Calculated properties

At the rVV10 level, orthorhombic Cu2ZnSnO4 [Pmm2, No. 25] shows a largest spin moment on one atom of 0.507 μB. According to HSE12, the monoclinic Ca2CrNbO6 (010) surface [P2_1/c, No. 14] (11.0 Å thick) (remark: not the ground state) has a largest spin moment on one atom of 2.576 μB. According to PBEsol, a (010) film of SrNiF4 (about 7 Å thick (on the ordered crystal's own axes), with H for the outermost F) has a largest spin moment on one atom of 1.417 μB. At the PBEsol level, a neutral vacancy on the nitrogen sublattice in tetragonal SrTaNO2 [I4cm, No. 108] (40-atom simulation cell) shows a largest spin moment on one atom of 0.027 μB. According to r²SCAN, a neutral vacancy on the hydrogen sublattice (site 2 of 2) in monoclinic CsH4AlO2F4 [C2/c, No. 15] (24-atom simulation cell) (remark: doubtful: differences from other cells or methods may come from unequal k-meshes, smearings or other settings) has a largest spin moment on one atom of 0.417 μB. At the PBEsol+U level, Na2MnNiO4 [P2/m] shows a largest spin moment on one atom of 3.072 μB. At the PBEsol level, V2MoWO10 [P-4] (remark: doubtful) shows a largest spin moment on one atom of 0.582 μB. According to PBEsol, As substituting for O (2-fold site) in ZnMoO4 [P2/c] (1 in 16) (remark: doubtful: two programs disagree under PBEsol) has a largest spin moment on one atom of 0.412 μB. At the HISS level, the trigonal BaFeTeO6 (11-20) surface [P312, No. 149] (10.2 Å thick) shows a largest spin moment on one atom of 3.493 μB. According to r²SCAN, the (010) surface of CuHgO2 [C2/m] (4.5 Å film) has a largest spin moment on one atom of 0.290 μB. At the SOGGA level, trigonal TlCoBiCl6 [P312, No. 149] shows a largest spin moment on one atom of 2.503 μB. At the HSE06 level, orthorhombic Cs2RuF2I2Br2 [Fmmm, No. 69] shows a largest spin moment on one atom of 1.725 μB.